DFT results

MnP4O12 (P21) by r2SCAN+U → E_form -2.21 eV/atom
KFe2O6 (P-1) by r2SCAN+U → E_form -1.12 eV/atom
C10H4ClNO2S2 (Pnma) by r2SCAN+rVV10 → E_form -0.09 eV/atom
Fe4NbP2 (P42/mnm) by r²SCAN → E_form -0.41 eV/atom
Cd5HgCl12 (C2/m) by r2SCAN+rVV10 → E_form -1.33 eV/atom
BiSr6As2I3 (C2/m) by r2SCAN+rVV10 → E_form -1.62 eV/atom
SrZnSe2O8 (R-3) by r²SCAN → E_form -1.40 eV/atom
Au6MnZr (C2/m) by r²SCAN → E_form -0.36 eV/atom
C5H7I3N2 (P-1) by r2SCAN+rVV10 → E_form -0.14 eV/atom
Bi3InBa3 (Cmce) by r2SCAN+rVV10 → E_form -0.99 eV/atom
InZn4 (Cmcm) by r²SCAN → E_form 0.07 eV/atom
K3ErBi2S6 (C2/m) by r2SCAN+rVV10 → E_form -1.37 eV/atom